Simulation summary

| formula | space group | theory | colour CIELAB (L*) | colour CIELAB (a*) | colour CIELAB (b*) | colour CIELAB (C*) |
|---|---|---|---|---|---|---|
| PtCu2Sn4 | R-3m | r2SCAN meta-GGA | 85 | -1 | -3 | 3 |
| CrNi6In | P4/mmm, tetragonal | r2SCAN meta-GGA | 86 | 1 | 5 | 5 |
| BiScS2 | P2/c | r2SCAN+rVV10 | 68 | -4 | 7 | 8 |
| Ti2Pd2Sn | R-3m, rhombohedral | r2SCAN meta-GGA | 79 | -2 | 4 | 4 |